Computed values

Crystal, Case, Theory, Remark, Result
Co at the Ir(111)/β-Si3N4(0001) coincidence interface, "Γ = 1/1.60 atoms/nm², 25:3 interface supercell, twisted by 30°, Si3N4 lattice strained 3.2% and 3.2%", r²SCAN, "not checked against measurements; an idealized interface, with no sites tried inside the Si3N4", "minimum segregation energy over all sites, relative to a substitutional site in bulk Ir (negative if bound) -0.45 eV"
Ta segregated at the Σ3 (112)[1-10] symmetric tilt grain boundary in fcc Ir, 1 solute atom per 0.72 nm², PBEsol, the same calculation in r2SCAN missed its lab check, "minimum segregation energy over all sites, relative to a substitutional site in bulk Ir (negative if bound) 0.13 eV"
Ru at the Ir(111)/TaN(0001) coincidence interface with Ta-terminated WC-type TaN, "Γ = 1/1.02 atoms/nm², 16:13 interface supercell, twisted by 13.9°, TaN lattice strained 2.7% and 2.7%", RPBE, "not checked against measurements; an idealized interface, with no sites tried inside the TaN", "minimum segregation energy over all sites, relative to a substitutional site in bulk Ir (negative if bound) 0.05 eV"
Co impurity at the coincidence interface of (111)-oriented Ir and (0001)-oriented Ti, "substitutional Ir site, distance to interface 1.2 Å, area per solute atom 1.02 nm², surface unit cell ratio 16:13, rotation angle 13.9°, Ti strain 2.7% and 2.7%", r²SCAN, "not checked against measurements; an idealized interface, with no sites tried inside the Ti; the interface's composition is only metastable; a lower structure may exist", "solute segregation energy, referenced to a substitutional site in bulk Ir (negative values favour segregation) 0.06 eV"
Sn impurity at a coherent Ir(111)–Ru(0001) interface, "substitutional Ir site, distance to interface 1.1 Å, area per solute atom 0.77 nm², surface unit cell ratio 1:1, rotation angle 0°, Ru strain 0.5% and 0.5%", r²SCAN, "not checked against measurements; an idealized interface, with no sites tried inside the Ru", "solute segregation energy, referenced to a substitutional site in bulk Ir (negative values favour segregation) 0.20 eV"
Ru at the coincidence boundary between Ir (111) and hexagonal wurtzite AlN (000-1) terminated by N, "Γ = 1/0.77 atoms/nm², 4:3 interface supercell, twisted by 30°, AlN lattice strained 1% and 1%", r²SCAN, "not checked against measurements; an idealized interface, with no sites tried inside the AlN", "minimum segregation energy over all sites, relative to a substitutional site in bulk Ir (negative if bound) 0.05 eV"